First-principles data

the (10-10) ScOsGe surface (P-62m) (film thickness 12.0 Å) was studied in HSEsol (remark: doubtful), where its work function Φ equals 4.3 eV. Within DFT-PBEsol, the (110) surface of Fe3Pd5 (P4/mmm) (5.7 Å film) is found to have a work function Φ of 4.8 eV. Ir substituting for Rh in MgZrRh (Pnma) (1 in 8) was studied in optB88-vdW (remark: doubtful: it includes the strain energy of another functional's geometry), where its ΔE_sub equals -0.2 eV. Within DFT-PBEsol, La4Ti2N4TeS3 (Amm2) is found to have a mean atomic volume of 18 Å³ per atom.